Calculated properties

Task: estimate the PBEsol result for ZnSrSi in P6_3/mmc.
Answer: electronic density of states near the Fermi level (within about 0.2 eV) 0.257 states/eV per atom

Q: What does PBEsol+SOC give for Pd5Mn in P-62m (+6.75% [1-100]/[11-20] shear strain) (remark: not the ground state)?
A: The electronic density of states near the Fermi level (within about 0.2 eV) is 1.208 states/eV per atom, the largest local magnetic moment (spin contribution) is 3.840 μB and the maximum absolute site-resolved orbital moment m_orb is 0.014 μB.

Q: What does AM05 give for ZnNi2AuN in P4/mmm?
A: The electronic density of states near the Fermi level (within about 0.2 eV) is 0.606 states/eV per atom.

Q: What does TPSS give for Fe2PtPd in P4/mmm?
A: The electronic density of states near the Fermi level (within about 0.2 eV) is 0.686 states/eV per atom, the mean Fermi speed is 4.403 10⁵ m/s, the electron spin polarization in an energy window around EF is -49.79 % and the largest local magnetic moment (spin contribution) is 2.988 μB.